Simulation summary

r2SCAN molecular dynamics gives the recoil ejection of NH from the surface of initially bare β-Si3N4(10-10), then modified (added HF: 0.8 per nm²) (COM kick to NH along the outward normal, E_recoil = 9.198 eV, 2 N-Si bonds to slab, group's N at depth 2.06 Å from topmost atom, A_cell = 1.32 nm², T = 0 K, one run) a largest displacement in the slab (as the NH comes clear) of 0.33 Å.
r2SCAN molecular dynamics predicts that the recoil ejection of SiCl from the surface of H/Si(100)-(2×1) (1 H per dimer atom, then H → Cl at 1.7 nm⁻²) (1.18 nm² cell, 0 K, one simulation of a 10.16 eV kick along the outward normal to the whole SiCl unit, which is anchored by 3 Si-Si bonds and whose Si sits 1.95 Å below the top atom) has a largest displacement in the slab (as the SiCl comes clear) of 1.31 Å.
r2SCAN molecular dynamics predicts that the recoil ejection of SiCl from the surface of H-capped Si0.5Ge0.5(100)-(2×1) surface (one H per dimer atom) in which 4.9 H per nm² have been exchanged for Cl (COM kick to SiCl along the outward normal, E_recoil = 7.965 eV, 3 Si-Ge bonds to slab, group's Si at depth 2.03 Å from topmost atom, A_cell = 1.22 nm², T = 0 K, one run) has a largest displacement in the slab (as the SiCl comes clear) of 1.21 Å.
r2SCAN molecular dynamics gives the recoil ejection of H2O from the surface of hydroxylated monoclinic ZrO2(-111), with 2.3 terminal OH, 2.3 bridging OH and 2.3 H2O per nm² (1.494 eV of recoil energy imparted along the outward normal to the entire H2O moiety, attached via 1 O–Zr bond with its O lying 0.23 Å beneath the topmost atom, 1.33 nm² simulation cell, 0 K, single run) (remark: may be off, as the trajectory didn't conserve energy well) a largest displacement in the slab (as the H2O comes clear) of 0.54 Å.